DFT results

Ta6CrAl (space group Pm-3) was studied in DFT (r2SCAN), where its interband contribution to ε2 at 3 eV equals 16 and its interband contribution to ε2 at 5 eV equals 11.

Within DFT (r2SCAN), Y3RhPt2ZnSn2 (space group Amm2) is found to have an interband contribution to ε2 at 0.5 eV of 44, an interband contribution to ε2 at 0.75 eV of 27, an interband contribution to ε2 at 1 eV of 20, an interband contribution to ε2 at 1.25 eV of 21, an interband contribution to ε2 at 1.5 eV of 14 and an interband contribution to ε2 at 2 eV of 17.

Within DFT (r2SCAN), MoPdPt6 (space group P4/mmm) is found to have an interband contribution to ε2 at 0.5 eV of 119, an interband contribution to ε2 at 0.75 eV of 84, an interband contribution to ε2 at 1 eV of 82, an interband contribution to ε2 at 1.25 eV of 108, an interband contribution to ε2 at 1.5 eV of 65 and an interband contribution to ε2 at 2 eV of 35.

Mg3Au2In3 (space group P-62m) was studied in DFT (r2SCAN), where its interband contribution to ε2 at 0.5 eV equals 144, its interband contribution to ε2 at 0.75 eV equals 73, its interband contribution to ε2 at 1 eV equals 56, its interband contribution to ε2 at 1.25 eV equals 54, its interband contribution to ε2 at 1.5 eV equals 42 and its interband contribution to ε2 at 2 eV equals 16.

Ba2PtIrN2 (space group Pmmm) was studied in DFT (r2SCAN), where its interband contribution to ε2 at 3 eV equals 5.8 and its interband contribution to ε2 at 5 eV equals 4.1.

W2MnB2 (space group P4/mbm) was studied in DFT (r2SCAN), where its interband contribution to ε2 at 0.5 eV equals 70, its interband contribution to ε2 at 0.75 eV equals 44, its interband contribution to ε2 at 1 eV equals 42, its interband contribution to ε2 at 1.25 eV equals 36, its interband contribution to ε2 at 1.5 eV equals 36 and its interband contribution to ε2 at 2 eV equals 23.

Within DFT (r2SCAN), TiSe (space group P-6m2) is found to have an interband contribution to ε2 at 0.5 eV of 24, an interband contribution to ε2 at 0.75 eV of 22, an interband contribution to ε2 at 1 eV of 26, an interband contribution to ε2 at 1.25 eV of 30, an interband contribution to ε2 at 1.5 eV of 22 and an interband contribution to ε2 at 2 eV of 17.

Within DFT (r2SCAN), Ti3RhIr2Ga3 (space group P-62m) is found to have an interband contribution to ε2 at 3 eV of 15 and an interband contribution to ε2 at 5 eV of 14.

Within DFT (r2SCAN), TiNiGa (space group P-62m) is found to have an interband contribution to ε2 at 3 eV of 19 and an interband contribution to ε2 at 5 eV of 8.5.

Within DFT (r2SCAN), Sc4SnGe2 (space group I-42d) is found to have an interband contribution to ε2 at 3 eV of 13 and an interband contribution to ε2 at 5 eV of 9.0.

Within DFT (r2SCAN), Pd2ZnAl3 (space group P4/mmm) is found to have an interband contribution to ε2 at 0.5 eV of 57, an interband contribution to ε2 at 0.75 eV of 58, an interband contribution to ε2 at 1 eV of 49, an interband contribution to ε2 at 1.25 eV of 49, an interband contribution to ε2 at 1.5 eV of 33 and an interband contribution to ε2 at 2 eV of 24.

La3Au2Al7 (space group R-3m) was studied in DFT (r2SCAN), where its interband contribution to ε2 at 3 eV equals 15 and its interband contribution to ε2 at 5 eV equals 8.1.